Calculated properties

Ge₃SiO₈ (C2/m, #12), -0.8% uniaxial strain parallel to [001] by rigid-ion Morse (force field) -> energy relative to the unstrained cell 0.639 meV/atom, uniaxial stress, positive in tension -2.805 GPa
HfVMn intermetallic (Imma, #74) by PBE+SOC -> calculated band gap 0.00 eV